Simulation summary

[r2SCAN] Er2SnSb2 (P4/nmm) (remark: 4f moments left out): magnetic moment = 0.00 μB per atom
[r2SCAN] LaRh2Te2 (P4/nmm, tetragonal): magnetic moment = 0.00 μB per atom
[r2SCAN] GdPdAl2 (Cmcm, orthorhombic): magnetic moment = 1.89 μB per atom
[r2SCAN] Mg2P2Se6 (R-3, rhombohedral): magnetic moment = 0.00 μB per atom
[r2SCAN] (TeOCl2)(Br2) (P1, triclinic): magnetic moment = 0.00 μB per atom
[r2SCAN] Sr2BeN2 (I4/mmm, tetragonal): magnetic moment = 0.00 μB per atom
[HSE06] double perovskite Sr2FeIrO6 (C2/m): magnetic moment = 0.00 μB per atom
[r2SCAN] TlIn2GaTe4 (I222): magnetic moment = 0.00 μB per atom
[PBE] BaPdS2 (Cmcm, orthorhombic): magnetic moment = 0.00 μB per atom
[PBE] Mn2Hf3Ta2O13 (Cm): magnetic moment = 0.00 μB per atom
[r2SCAN+D4] SiTeS (P21/c, monoclinic): magnetic moment = 0.00 μB per atom
[r2SCAN] RbKLuTaO5 (P4/nmm, tetragonal): magnetic moment = 0.00 μB per atom
[r2SCAN+U] MnPO4 (manganese(III) phosphate) (C2/c, monoclinic): magnetic moment = 0.67 μB per atom
[LDA] AgCdI3 (Cc): magnetic moment = 0.00 μB per atom
[rev-vdW-DF2] Ag2PdBr6 (R-3, rhombohedral): magnetic moment = 0.00 μB per atom
[PBE] Rb2ICl2 (Cmmm, orthorhombic): magnetic moment = 0.00 μB per atom
[rev-vdW-DF2] GeICl2 (C2/m): magnetic moment = 0.00 μB per atom
[r2SCAN] La2Nb2As2O3 (I4/mmm, tetragonal): magnetic moment = 0.00 μB per atom
[r2SCAN] TlNbO3 (thallium niobate) (Ima2, orthorhombic): magnetic moment = 0.00 μB per atom
[r2SCAN+U] CoVMoO7 (P-1, triclinic): magnetic moment = 0.00 μB per atom
[r2SCAN] Ti3Re3GeSi2 (P-62m, hexagonal): magnetic moment = 0.00 μB per atom
[r2SCAN+U] SrGdCoO4 (I4mm, tetragonal): magnetic moment = 0.00 μB per atom
[r2SCAN+D4] LiIr2O3(OH)3 (Cm): magnetic moment = 0.17 μB per atom
[r2SCAN] Li2PtSb (P4/nmm, tetragonal): magnetic moment = 0.00 μB per atom
[r2SCAN+U] MnFe2O4 (manganese ferrite) (Imma, orthorhombic): magnetic moment = 2.14 μB per atom; vs lab value: MnFe2O4 (spinel, Fd-3m): saturation moment per atom = 0.714 μB (0 K)
[r2SCAN+rVV10] Sc2CF2 (Pmmn): magnetic moment = 0.00 μB per atom
[r2SCAN] ordered BSe0.2S0.8 (C2/m, monoclinic): magnetic moment = 0.00 μB per atom
[r2SCAN+D4] SF4 (sulfur tetrafluoride) (I-43m, cubic): magnetic moment = 0.00 μB per atom
[LDA] HfOsSi (P-62m, hexagonal): magnetic moment = 0.00 μB per atom
[r2SCAN] wurtzite ZnTe (P63mc): magnetic moment = 0.00 μB per atom
[r2SCAN] TiFe5Al2 (I41/amd): magnetic moment = 1.34 μB per atom
[r2SCAN] Rb3As (rubidium arsenide) (P63/m, hexagonal): magnetic moment = 0.00 μB per atom